Computed values

Q: What does DFT (PBEsol) give for CsCl-type TiRu?
A: The density of electronic states g(E) within roughly 0.2 eV on either side of the Fermi level is 0.263 states/eV per atom.

Q: What does PBE+D3(BJ) give for a (0 0 1)-oriented surface of monteponite (cadmium oxide) (7.1 Å film)?
A: The density of electronic states g(E) within roughly 0.2 eV on either side of the Fermi level is 0.061 states/eV per atom.

Q: What does DFT (PBEsol) give for the L10 NiFe(1 1 0) surface (P4/mmm) (5.2 Å film)?
A: The density of electronic states g(E) within roughly 0.2 eV on either side of the Fermi level is 1.028 states/eV per atom, the electron spin polarization in an energy window around EF is -57.96 % and the max. atomic spin moment ms is 2.923 Bohr magnetons.

Task: estimate the DFT (PBEsol) result for the LaAu(0 1 0) surface (Cmcm) (5.7 Å film).
Answer: density of electronic states g(E) within roughly 0.2 eV on either side of the Fermi level 1.139 states/eV per atom

Q: What does RPBE give for the face-centered cubic copper(1 1 1) surface (12.6 Å film)?
A: The density of electronic states g(E) within roughly 0.2 eV on either side of the Fermi level is 0.319 states/eV per atom.

Q: What does PW91 give for the ThCr2Si2-type BaPd2As2(1 0 0) surface (6.8 Å film) (remark: doubtful)?
A: The density of electronic states g(E) within roughly 0.2 eV on either side of the Fermi level is 0.573 states/eV per atom.

Task: estimate the DFT (PBE) result for the covellite copper(II) sulfide(0001) surface (P6_3/mmc) (13.7 Å film).
Answer: density of electronic states g(E) within roughly 0.2 eV on either side of the Fermi level 0.240 states/eV per atom

Task: estimate the DFT (PBE) result for the NiCu5(0 1 0) surface (C2/m) (3.6 Å film) (remark: doubtful).
Answer: density of electronic states g(E) within roughly 0.2 eV on either side of the Fermi level 0.445 states/eV per atom

Task: estimate the DFT (r2SCAN) result for the (100) surface of CoNiAl2 (P21) (9.1 Å film).
Answer: density of electronic states g(E) within roughly 0.2 eV on either side of the Fermi level 0.545 states/eV per atom

Task: estimate the DFT (PBEsol) result for the (001) surface of Li4RhH4 (I4/m) (4.0 Å film).
Answer: density of electronic states g(E) within roughly 0.2 eV on either side of the Fermi level 0.237 states/eV per atom

Task: estimate the DFT (PBEsol) result for V2MnFe (P4/mmm).
Answer: density of electronic states g(E) within roughly 0.2 eV on either side of the Fermi level 0.953 states/eV per atom, average Fermi velocity 2.533 10⁵ m/s, electron spin polarization in an energy window around EF 42.11 % and max. atomic spin moment ms 0.684 Bohr magnetons

Task: estimate the revPBE result for the cubic vanadium carbide(0 0 1) surface (14.4 Å film).
Answer: density of electronic states g(E) within roughly 0.2 eV on either side of the Fermi level 0.575 states/eV per atom

Task: estimate the DFT (PBE) result for the (100) surface of CoAuGeSi (Pmn21) (7.1 Å film).
Answer: density of electronic states g(E) within roughly 0.2 eV on either side of the Fermi level 0.501 states/eV per atom

Q: What does vdW-DF-C09 give for the lonsdaleite-type tin(0001) surface (15.1 Å film, hydrogen-capped)?
A: The density of electronic states g(E) within roughly 0.2 eV on either side of the Fermi level is 0.022 states/eV per atom and the surface formation energy with respect to the bulk and H2 molecules is 0.415 J/m².

Q: What does DFT (PBE) give for B2 CoTi (remark: doubtful)?
A: The density of electronic states g(E) within roughly 0.2 eV on either side of the Fermi level is 0.893 states/eV per atom and the average Fermi velocity is 3.474 10⁵ m/s.

Task: estimate the DFT (LDA) result for the (001) surface of B20 NiSi (P213) (9.0 Å film).
Answer: density of electronic states g(E) within roughly 0.2 eV on either side of the Fermi level 0.295 states/eV per atom

Q: What does DFT (PBEsol) give for AuCuSb (Pmm2)?
A: The density of electronic states g(E) within roughly 0.2 eV on either side of the Fermi level is 0.366 states/eV per atom.

Q: What does DFT (r2SCAN) give for the ZrTa2C3(0 0 1) surface (Immm) (19.3 Å film)?
A: The density of electronic states g(E) within roughly 0.2 eV on either side of the Fermi level is 0.281 states/eV per atom.

Task: estimate the DFT (PBEsol) result for a slab model of the (100) surface of TaW (about 8 Å thick).
Answer: density of electronic states g(E) within roughly 0.2 eV on either side of the Fermi level 1.030 states/eV per atom

Task: estimate the DFT (LDA) result for a slab model of the (110) surface of CuInAl (about 9 Å thick) (remark: doubtful).
Answer: density of electronic states g(E) within roughly 0.2 eV on either side of the Fermi level 0.490 states/eV per atom

Task: estimate the DFT (PBEsol) result for the (111) surface of L12 HfAl3 (Pm-3m) (11.7 Å film).
Answer: density of electronic states g(E) within roughly 0.2 eV on either side of the Fermi level 0.316 states/eV per atom

Q: What does DFT (PBEsol) give for a slab model of the (111) surface of niobium-tin (about 7 Å thick)?
A: The density of electronic states g(E) within roughly 0.2 eV on either side of the Fermi level is 1.301 states/eV per atom.

Q: What does RPBE give for Ni2AlBi (Pmn2_1)?
A: The density of electronic states g(E) within roughly 0.2 eV on either side of the Fermi level is 0.533 states/eV per atom.

Q: What does DFT (PBE) give for the (101) surface of Ir2Cu (I4/mcm) (5.3 Å film)?
A: The density of electronic states g(E) within roughly 0.2 eV on either side of the Fermi level is 1.201 states/eV per atom.